Computed values

## amorphous SiO₂ film surface with an areal OH density of 4.1/nm², reaction O-[C8H11O2Si]* + MoO2Cl2 → O-MoOCl2(O[C8H11O2Si])* at a full inhibitor layer of trimethoxy(phenyl)silane (bound by SiPh(OMe)3 + H* → SiC8H11O2* + CH4O; 2.1 per nm²), at a gas pressure of 10 Pa, in a 1.45 nm² simulation cell
transition-state theory on r²SCAN+rVV10 results
remark: not checked against measurements; one patch of a glass that a learned potential made; the product can fall back, so it assumes a further step that takes 1 s; the slab has a lower form; with estimated vibrations
log10 of the net rate per site in s⁻¹, ignoring competing reactions (250 °C): -7.5
log10 of the net rate per site in s⁻¹, ignoring competing reactions (400 °C): -8.7
log10 of the net rate per site in s⁻¹, ignoring competing reactions (550 °C): -9.6

## non-crystalline Si₃N₄ with 4.3 surface NH₂ and 4.3 surface NH per square nanometer, reaction N-[C3H7Cl2Si]* + MoCl5 → N-MoCl4* + [C3H7Cl2Si]Cl at a full inhibitor layer of trichloro(propyl)silane (bound by Si(nPr)Cl3 + H* → SiC3H7Cl2* + HCl; 2.6 per nm²), less one molecule per cell,, at a gas pressure of 10 Pa, in a 1.16 nm² simulation cell
transition-state theory on optB88-vdW//r²SCAN+rVV10 results
remark: not checked against measurements; from a constrained structure, not a true saddle; its edge-sharing tetrahedra may be unusually reactive; one patch of a glass that a learned potential made; the separated products may be too high; the slab has a lower form; with estimated vibrations
log10 of the net rate per site in s⁻¹, ignoring competing reactions (250 °C): -18.6
log10 of the net rate per site in s⁻¹, ignoring competing reactions (400 °C): -14.9
log10 of the net rate per site in s⁻¹, ignoring competing reactions (550 °C): -12.5

## amorphous Al₂O₃ film surface with an areal OH density of 7.2/nm², reaction O-H* + MoO2Br2 → O-MoO2Br* + HBr at a full inhibitor layer of acetylacetone (enol) (bound by Hacac + OH* → C5H7O2* + H2O; 3.6 per nm²), less one molecule per cell,, at a gas pressure of 10 Pa, in a 1.11 nm² simulation cell
transition-state theory on optB88-vdW//r²SCAN+rVV10 results
remark: not checked against measurements; an unconfirmed saddle; one patch of a glass that a learned potential made; the slab has a lower form; with estimated vibrations
log10 of the net rate per site in s⁻¹, ignoring competing reactions (250 °C): 4.0
log10 of the net rate per site in s⁻¹, ignoring competing reactions (400 °C): 3.3
log10 of the net rate per site in s⁻¹, ignoring competing reactions (550 °C): 2.6

## clean Ru(0001) surface, reaction Ru(EtCp)(dmpd) → C14H19Ru* + H* (by C-H scission; Ru(EtCp)(dmpd) = (2,4-dimethylpentadienyl)(ethylcyclopentadienyl)ruthenium) at a full inhibitor layer of butanethiol (bound by BuSH → C4H9S* + ½ H2; 5.7 per nm²), less one molecule per cell,, at a gas pressure of 10 Pa, in a 1.57 nm² simulation cell
transition-state theory on optB88-vdW//r²SCAN+rVV10 results
remark: not checked against measurements; a higher saddle may lie on the way; assumes that the H is carried off; with estimated vibrations
log10 of the net rate per site in s⁻¹, ignoring competing reactions (150 °C): -22.0
log10 of the net rate per site in s⁻¹, ignoring competing reactions (250 °C): -18.0
log10 of the net rate per site in s⁻¹, ignoring competing reactions (350 °C): -15.3